r²SCAN gives SnSrAs [No. 63] (remark: doubtful) a density of states within about 0.2 eV of the Fermi energy of 0.337 states/eV per atom.
mBJ predicts that AlTl2NaF6 [No. 225] has a calculated electronic band gap of 5.97 eV.
SevenNet-l3i5 (machine-learned potential) predicts that SnPtY [No. 186] has a volume of 22.6 Å³/atom.
rMS-RPBEl predicts that BiScS2 [No. 15] (remark: doubtful: it includes the strain energy of another functional's geometry) has a heat of formation of -1.18 eV/atom.
HSE06+D3(BJ) predicts that PtZr2S4Se2 [No. 156] has a B0 of 51 GPa.
r²SCAN gives LiSrBa [No. 107] a density of states within about 0.2 eV of the Fermi energy of 1.291 states/eV per atom, a direction-averaged ωp of 3.027 eV, an unscreened plasma energy in the basal plane of 2.977 eV, a c-axis Drude plasma frequency of 3.125 eV, a (ρλ)_avg over directions of 21.67 10⁻¹⁶ Ω m² and an in-plane ρλ product of 22.10 10⁻¹⁶ Ω m².
Measurements on AgInTe2 (chalcopyrite, I-42d) find a density of 6.12 g/cm³ (X-ray). r²SCAN gives AgInTe2 [P3m1] a crystallographic density Dx of 5.768 g/cc, a mean nearest-neighbour distance of 2.775 Å, a unit-cell edge length a of 4.604 Å, a cell length c of 7.495 Å and a mean Te-site bond distance (CN = 4) of 2.827 Å.
r²SCAN predicts that SnTi2O [Cmmm] has a calculated electronic band gap of 0.00 eV.